Simulation summary

bixbyite In2O3 [Ia-3], Bi on In's site, charge +1, spin 1/2, on the In site with 6 O at a mean 2.19 Å, about C2 symmetry, nucleus: In with 6 O at 2.12 to 2.26 Å, 3.42 Å from the atom with the most spin, mean of 2 alike / DFT-HSE06 (remark: the isotropic part lacks core polarization) / isotropic ¹¹⁵In hyperfine coupling a: -13.6 MHz / axial ¹¹⁵In hyperfine coupling b (A∥ = a + 2b): 0.18 MHz
zinc-blende InP [F-43m], P on In's site next to a vacancy of In, charge 0, spin 1/2, about Cs symmetry, nucleus: In with 4 P at 2.55 to 2.58 Å, 2.55 Å from the atom with the most spin, mean of 2 alike / r²SCAN on HSE06 geometries (remark: a lower, rearranged state exists; the isotropic part lacks core polarization; in a test radical the isotropic part was over 25% off the all-electron value) / isotropic ¹¹⁵In hyperfine coupling a: -83.3 MHz / axial ¹¹⁵In hyperfine coupling b (A∥ = a + 2b): 1.81 MHz